Calculated properties

Compound; Symmetry; Case; Method; Remark; out-of-plane strain ε⊥ for the (0001) orientation [%]
trigonal Co6Pd; P-3m1; -1.5% equibiaxial strain in (0001); DFT-PBEsol; -; 0.965
GaAl3S6; R3; +0.8% biaxial strain in the (0001) plane; DFT-PBE; -; -0.469
trigonal GaAlNAs; P3m1; -1% equibiaxial strain in (0001); DFT-PBE; -; 0.547
rhombohedral InGa4AsSb4; R3m; -1% equibiaxial strain in (0001); DFT-PBEsol; -; 0.562
TaNbC2; P-6m2; -2.4% biaxial strain in the (0001) plane; DFT (LDA); -; 1.095
alpha-AlF3; R-3c; +2% biaxial strain in the (0001) plane; DFT-PBEsol; -; -0.546
wurtzite InAs; P63mc; -2% biaxial strain in the (0001) plane; DFT-PBEsol; -; 1.188
hexagonal Na6PBi; P-6m2; +1.5% equibiaxial strain in (0001); DFT-PBEsol; -; -0.279
trigonal NbWAl10; P312; +3% equibiaxial strain in (0001); DFT-r2SCAN; -; -1.470
trigonal HgCd3S2Se2; P3m1; +1% equibiaxial strain in (0001); DFT-r2SCAN; -; -0.912
tetradymite-type Sb2SeTe2; R-3m; +1.6% biaxial strain in the (0001) plane; PBE+D3(BJ); -; -1.722
HfSeS; P-3m1; +3% biaxial strain in the (0001) plane; PBE+D3(BJ); -; -1.252
rhombohedral Sc2In2AlN5; R3m; +1.6% equibiaxial strain in (0001); DFT-PBEsol; -; -0.765
trigonal Fe2PdMn; P3m1; +1% equibiaxial strain in (0001); DFT-PBEsol; "not the ground state; doubtful"; -0.550
hexagonal W3MoS8; P-6m2; -4.5% equibiaxial strain in (0001); PBE+D3(BJ); -; 1.575
L11 PtPd; R-3m; -1% biaxial strain in the (0001) plane; DFT-PBEsol; -; 1.081
Mo2SSe3; P3m1; +1% biaxial strain in the (0001) plane; rev-vdW-DF2; -; -0.477
wurtzite MgS; P63mc; +1.6% biaxial strain in the (0001) plane; DFT-PBEsol; -; -1.946
InGaPSb; P3m1; -0.8% biaxial strain in the (0001) plane; DFT-PBE; -; 0.396
rhombohedral La4Y2O9; R3; -1% equibiaxial strain in (0001); DFT-PBEsol; -; 1.219
trigonal W2Se3Te; P3m1; +2% equibiaxial strain in (0001); rev-vdW-DF2; -; -0.909
trigonal VSnS2Se2; P3m1; +1.6% equibiaxial strain in (0001); PBE+D3(BJ); -; -1.970
rhombohedral CdB2HfO6; R-3; +0.8% equibiaxial strain in (0001); DFT-PBEsol; -; -1.025
MgZnO2; P3m1; +2% biaxial strain in the (0001) plane; DFT-PBEsol; -; -2.613
8H-ZnS; -; +0.8% equibiaxial strain in (0001); DFT-r2SCAN; -; -0.453
trigonal ZrSn3Se8; P-3m1; -0.75% equibiaxial strain in (0001); rVV10; -; 0.774
Ti2Si3C5; R3m; +2.4% biaxial strain in the (0001) plane; DFT-r2SCAN; -; -1.199
rhombohedral Sn3Si7; R3m; -1.6% equibiaxial strain in (0001); DFT-r2SCAN; -; 0.692
alpha-Si3N4; -; +0.5% equibiaxial strain in (0001); DFT-PBE; -; -0.271
trigonal PtAuNi2Si2; P3m1; -1.5% equibiaxial strain in (0001); DFT (LDA); -; 2.384
rhombohedral Au4InBi; R3; -3% equibiaxial strain in (0001); DFT-PBEsol; -; 3.621
WRh3; P63/mmc; +1% biaxial strain in the (0001) plane; DFT-PBE; -; -0.705